formula	case	functional	remark	result
(101)-oriented α-cristobalite SiO2 with surface Si–H species at an areal density of 4.9 nm⁻²	reaction Si-H* + Hf(MeCp)2Me(OMe) → Si-Hf(MeCp)2(OMe)* + CH4 (Hf(MeCp)2Me(OMe) = methoxo(methyl)bis(methylcyclopentadienyl)hafnium), surface cell area 1.63 nm², p = 10 Pa	transition-state theory on rev-vdW-DF2//r2SCAN+rVV10	this method missed its lab check on sticking probabilities; with estimated vibrations	log10 of the forward rate constant from the adsorbed state (s⁻¹) at 250 °C -6.3
a-HfO2 slab with 6.7 surface OH per nm²	reaction [CH3S]* + HfCl4 → Cl* + [CH3S]HfCl3 at a full inhibitor layer of methanethiol (bound by MeSH + OH* → CH3S* + H2O; 3.3 per nm²), in-plane cell area 1.19 nm²	HSE06-D3(BJ)//r2SCAN+rVV10	not checked against measurements; from a constrained structure, not a true saddle; one patch of a glass that a learned potential made; the constraint may raise the top; the products lie above the transition state	ΔETS (vs. separated reactants) -0.69 eV
bare TiN(100)	reaction [CH3O]* + Mo(CO)6 → [CH3O]Mo(CO)5* + CO at a full inhibitor layer of trimethoxy(phenyl)silane (bound by SiPh(OMe)3 → SiC8H11O2* + CH3O*; 1.1 per nm²), 1.78 nm² cell	r2SCAN+rVV10	not checked against measurements; an unconfirmed saddle	ΔETS (vs. separated reactants) 0.47 eV; activation energy Ea referenced to the adsorbed state 1.56 eV
clean Ru(0001)	reaction HfCp(NMe2)3 → C11H22HfN3* + H* (by C-H scission; HfCp(NMe2)3 = (cyclopentadienyl)tris(dimethylamido)hafnium) at a full inhibitor layer of benzenethiol (bound by PhSH → C6H5S* + ½ H2; 1.9 per nm²), less one molecule per cell,, in-plane cell area 1.57 nm²	r2SCAN+rVV10	not checked against measurements; an unconfirmed saddle; the inhibitors move aside, over an unknown barrier	ΔETS (vs. separated reactants) -1.77 eV; activation energy Ea referenced to the adsorbed state 0.43 eV; change in transition-state energy on inhibition, inhibited minus uninhibited, most favourable site on each surface 1.29 eV